[r2SCAN ΔSCF] β-Ga2O3 [C2/m], C on O's site next to Cl on O's site, charge -1, on the O site with 4 Ga at 1.87 to 2.07 Å and the O site with 3 Ga at 1.84 to 1.94 Å, atom: Ga with 1 C at 1.95 Å, 4 O at 1.98 to 2.09 Å and 1 Cl at 2.50 Å, 1.9 Å from the defect (remark: such values missed their lab check, which had only other elements): gallium 2p core-electron binding energy minus its value at the same site in the defect-free lattice = -1.02 eV, Ga 2p core-level shift with respect to the site-averaged pristine bulk value = -1.06 eV, Ga 2p BE shift due to initial-state effects, relative to the same lattice site in the pristine bulk = -0.67 eV, final-state contribution to the Ga 2p core-level shift relative to the same site in the perfect crystal = -0.35 eV
[HSE06 ΔSCF on r2SCAN geometries] amorphous InGaZnO4 of low density (5.53 g/cm³), Ga atom (with a share of the trapped electrons; neighbours O at 1.86, 1.87 and 1.94 Å; nearest metal In at 2.76 Å; 1.69 Å from the defect) at an O vacancy (charge 0; the missing O was bonded to 2 In and 2 Ga; nearest metals Ga at 1.7 Å, In at 1.8 Å, In at 2.4 Å, Ga at 2.5 Å and In at 3.3 Å) (remark: not checked against measurements; a learned potential made the glass): Ga 2p chemical shift in binding energy, referenced to the average of all Ga sites in the defect-free film = -0.46 eV
[HSE06 ΔSCF on r2SCAN geometries] wurtzite GaN [P63mc], vacancy of N next to interstitial H, charge 0, atom: Ga with 1 H at 1.67 Å and 3 N at 1.92 to 1.93 Å, 1.7 Å from the defect (remark: such values missed their lab check, which had only other elements): Ga 2p core-level shift relative to the perfect crystal = 0.36 eV